First-principles data

| formula | symmetry | case | method | remark | result |
|---|---|---|---|---|---|
| Nb3NiSi3 | C2/m | (20-1) surface, no spin | PBEsol | - | γ_surf 2.21 J/m² |
| Bi₄Ni₂Mg | #63 | - | r2SCAN+rVV10 | - | formation energy of the most stable exchange antisite pair 1.12 eV |
| ScGa(BO3)2 | R-3 | - | HSE06 (on a learned potential's structures, which DFT didn't relax again where its forces were small, with any size correction from that potential's own relaxations, and in HSE06's lattice) | - | HSE06 diffusion barrier for interstitial copper along the most favourable path 0.679 eV |
| LiLaAl | Imma | - | r2SCAN | the magnetic order is undecided | net magnetization 0.09 μ_B/atom |